## α-quartz SiO2 (space group No. 154), nearest-neighbor S_O–S_O pair, charge +2, atom: S with 1 S at 2.13 Å and 2 Si at 2.21 to 2.32 Å, part of the defect
PBEsol ΔSCF on r²SCAN geometries results
remark: such values missed their lab check, which had only other elements; less sure, as charge may have moved towards the hole
S 2p core-level binding energy shift relative to substitutional S on the O site in charge state 0: 3.95 eV